[r2SCAN on HSE06 geometries] ordered Hf0.5Zr0.5O2 (space group Pc, No. 7), Sc_Hf–Si_Hf pair, polar orthorhombic phase, Hf and Zr in alternate (001) planes, charge 0, spin 1/2, about C1 symmetry, nucleus: Zr with 7 O at 2.01 to 2.50 Å, 2.5 Å from the atom with the most spin (remark: a lower, rearranged state exists; the isotropic part lacks core polarization; in a test radical the isotropic part was over 25% off the all-electron value): anisotropic component (A∥ − A_iso)/2 of the ⁹¹Zr hyperfine tensor = -0.33 MHz
[HSE] baddeleyite (zirconium dioxide), Cl_O–Sc_Zr pair, charge -1, spin 1/2, on the O site with 3 Zr at a mean 2.09 Å, about C1 symmetry, nucleus: Zr with 7 O at 2.05 to 2.30 Å, 5.6 Å from the atom with the most spin (remark: hardly checked against measurements for such a metal; the orbital term is left out, and may be large; the isotropic part lacks core polarization): anisotropic component (A∥ − A_iso)/2 of the ⁹¹Zr hyperfine tensor = 0.34 MHz